First-principles data

α-Al2O3 (R-3c), As dopant on an Al site, q = -2, As relaxed off-site, no electron–phonon scattering, defect density 1e20 cm⁻³; r2SCAN + T-matrix and Boltzmann transport (remark: this method missed its lab check on dopants that give free carriers); mean phonon-defect scattering rate τ⁻¹ at 2 THz from the mass perturbation VM alone 0.26 ns⁻¹; mean phonon-defect scattering rate τ⁻¹ at 3 THz from the mass perturbation VM alone 1.8 ns⁻¹; mean phonon-defect scattering rate τ⁻¹ at 4 THz from the mass perturbation VM alone 9.2 ns⁻¹; mean phonon-defect scattering rate τ⁻¹ at 6 THz from the mass perturbation VM alone 160 ns⁻¹; mean phonon-defect scattering rate τ⁻¹ at 8 THz from the mass perturbation VM alone 88 ns⁻¹; mean phonon-defect scattering rate τ⁻¹ at 12 THz from the mass perturbation VM alone 40 ns⁻¹
thermal ALD of Rh on Rh(111) from RhCp(CO)2, then CH3CH2I, then H2, doses: 10 Pa for 2 s then 100 Pa for 10 s then 100 Pa for 10 s, with 5 s purges; a mean-field microkinetic model on optB88-vdW//rev-vdW-DF2 (worse than guessing on published processes) (remark: this model missed its lab check; the model has no sink for the precursor's carbon, so any that stays limits growth; self-limited growth, with solid C favoured; not yet steady); net growth per cycle of rhodium at a deposition temperature of 200 °C 0.23 atoms/nm²
monoclinic (P21/c) Hf0.5Zr0.5O2, clamped to the polar phase's (111) plane at -1% biaxial strain, in its own lowest orientation, one quasi-random Hf16Zr16O64 cell; PBEsol (remark: not checked against measurements; the monoclinic phase is strongly distorted); energy relative to the polar orthorhombic Pca2_1 film 20.8 meV per formula unit
Si(CH3)2(OH)–OSi(OH)3 + HF (aqueous Si–O cleavage, low-k organosilicate cluster model), extra explicit waters: 3, etchant: 1 M, mechanism: associative; ωB97M-V/SMD//B3LYP-D4 (remark: this method missed its lab check); gas-phase electronic energy term in the Gibbs free energy barrier ΔG‡ at 25 °C 22.0 kJ/mol; implicit solvation contribution to the free energy barrier at 25 °C -6.5 kJ/mol; ZPE part of the Gibbs barrier (25 °C) 13.5 kJ/mol; ΔH_therm contribution to ΔG‡(25 °C) -4.2 kJ/mol; activation entropy term −TΔS‡ at 25 °C 59.9 kJ/mol
CO on the (101) surface of α-cristobalite SiO2 carrying 4.9 F atoms per nm², intact molecule, surface coverage 0.61 nm^-2; HSE06-D3//r2SCAN+rVV10 (remark: not checked against measurements); ΔE_ads (negative means binding) -0.17 eV
bare W(110) surface, reaction HfCp(NMe2)3 → C11H22HfN3* + H* (by C-H scission; HfCp(NMe2)3 = (cyclopentadienyl)tris(dimethylamido)hafnium) at a full inhibitor layer of diethyl sulfide (bound by Et2S → C2H5S* + C2H5*; 2.7 per nm²), less one molecule per cell,, A = 1.48 nm², P = 10 Pa; transition-state theory on rev-vdW-DF2//r2SCAN+rVV10 (remark: not checked against measurements; an unconfirmed saddle; the inhibitors move aside, over an unknown barrier; with estimated vibrations); Arrhenius activation energy for reaction from the adsorbed state (250 °C) 0.30 eV; log10 of the surface reaction rate constant relative to the adsorbed state, k in s⁻¹, T = 250 °C 10.2; log10 of the reverse rate constant in s⁻¹ at 250 °C 7.3; log10 of the reaction probability at 250 °C -4.1
V_O near the a-Al2O3/a-In3GaZn2O8 interface, 3-coordinated site (all Al) in amorphous Al2O3, 0.4 Å away from interface 1; HSE06 (remark: one site in one model); net spin magnetic moment in charge state +1 1 μB; d_min(Al–Al) across the vacancy, q = +1 3.35 Å; largest local magnetic moment by Hirshfeld analysis, on Al, charge state +1 0.40 μB
amorphous In-Zn oxide (In:Zn = 1:3), Zn atom (bonded to 3 O; to 4 O without the defect; 1.34 Å from the defect) at an O vacancy holding one H (charge -1; as H on metal; the missing O was bonded to 4 Zn; nearest metals Zn at 1.3 Å, Zn at 1.7 Å, Zn at 1.7 Å, Zn at 2.8 Å and In at 3.3 Å); HSE06 on r2SCAN geometries (remark: such values missed their lab check; a learned potential made the glass; it may ionize in a larger cell; metals trap two of the electrons, and in HSE06 such forms are almost never as stable as charge +1; includes a lasting rearrangement of the glass); ⁶⁷Zn quadrupole coupling C_Q (eQV_zz/h) 31.6 MHz